* hydrogen-terminated Si(001) 2×1 surface, band of the Ge-H stretch of GeH2 bonded to two Si (4 modes per cell) at the reacting site before the step H* + H* → H2(g) (with one atom from each of two neighbouring top atoms that aren't dimerised (GeH-H and GeH-H); each site atom also has an outer H), 2.4 nm² cell: DFT (PBEsol) (remark: not checked against measurements; rough, from few k-points) infrared intensity per cell, sum of the two in-plane polarizations 680 km/mol
* amorphous SiO2 with 4.1 OH per nm², band of the Si-O stretch of OH bonded to Si (mixed with the motion of the slab's own bonds; the lower in wavenumber of 2 such; one mode per cell) at the reacting site before the step O-H* + SiMe3Cl → O-SiMe2Cl* + CH4, 1.5 nm² cell: rev-vdW-DF2 (remark: not checked against measurements; one small patch, and a learned potential made the glass; less sure, as it couples to atoms that were held) IR intensity per cell with the field normal to the surface 1.5 km/mol